Simulation summary

[LAK on r2SCAN geometries] low-density amorphous structure of InGaZnO4 at 5.24 grams per cubic centimetre, O atom (bonded to 1 In, 1 Ga and 1 Zn; 2.76 Å from the defect) at an O vacancy holding one H (charge +1; as H on metal; the missing O was bonded to 1 In, 1 Ga and 1 Zn; nearest metals Ga at 1.6 Å, Zn at 2.1 Å, In at 2.5 Å, Zn at 3.0 Å and In at 3.6 Å) (remark: such values missed their lab check; a learned potential made the glass): quadrupole coupling C_Q of ¹⁷O = 4.86 MHz